diamond cubic Si, Si<sub>i</sub>–Ge<sub>Si</sub>, charge -1, spin 1/2, about Cs symmetry, nucleus: Si with 4 Si at 2.36 to 2.37 Å, 2.94 Å from the atom with the most spin, mean of 2 alike
functional: PBEsol on HSE06 geometries
remark: probably depends on the cell's size; sensitive to the k-mesh
spin density integrated over the atom's Voronoi cell: 0.025 electrons